Computed values

ordered Mg0.5Hg0.5Te [P-4m2], V_Hg[0], supercell size: 32 atoms
functional: DFT-r2SCAN
average outward displacement of the defect's nearest neighbors: -0.237 Å
maximum host-atom displacement Δr_max: 0.239 Å